Within LDA, RuNiSi₄ in C2/m (remark: doubtful: it includes the strain energy of another functional's geometry) is found to have a ΔH_f of -0.43 eV per atom. Within optB88-vdW, CuAg₃O₂ in R3̄m is found to have a ΔH_f of -0.29 eV per atom.